Computed values

At the DD-PBE0 on HSE06 geometries level, Li on In's site in bixbyite In2O3 (Ia-3) (charge -1, spin 1/2, on the In site with 6 O at a mean 2.19 Å, about C1 symmetry, nucleus: In with 6 O at 2.13 to 2.26 Å, 2.26 Å from the atom with the most spin) (remark: this charge is never the stable one; the isotropic part lacks core polarization) shows an isotropic ¹¹⁵In hyperfine coupling a of -66.9 MHz and an axial ¹¹⁵In hyperfine coupling b (A∥ = a + 2b) of -2.38 MHz.